First-principles data

With RPBE ΔSCF on r²SCAN+rVV10 geometries, we obtain for a surface Mo atom (bonded to 10 Mo, and to 2 C of the adsorbate; 0.1 Å above the adsorbate-free surface's top heavy atom; one of 2 alike) beside intact adsorbed RuCp2 on bare Mo(110) slab (θ = 0.89 nm⁻²) (remark: its lab check passed, but had no case like this; partly dissociated, with a bond stretched by over 18%) a core-level Mo 3d5/2 binding energy (from the Fermi level, calibrated to one measured line) of 227.76 eV and a core-level Mo 3d5/2 binding-energy shift (relative to the substrate's own line) of -0.13 eV.